First-principles data

According to DFT-r2SCAN, an In atom (bonded to 6 O; 3.49 Å from the defect) at interstitial H (charge -1; as H on metal; nearest metals Zn at 2.0 Å, In at 2.0 Å, Zn at 2.0 Å, Zn at 2.3 Å and Zn at 3.1 Å) in amorphous indium zinc oxide with an atomic In:Zn ratio of 2:1 (remark: not checked against measurements; a learned potential made the glass; it may ionize in a larger cell; usually not the lowest form at this charge; without the cell's charged background, about 0.2 eV higher per unit of positive charge; with the core hole its sign may differ) has an In 1s binding energy shift without final-state effects, relative to the In average in the defect-free film of -0.38 eV and an In 1s binding energy shift in the initial-state approximation, relative to the same atom without the defect of -0.03 eV.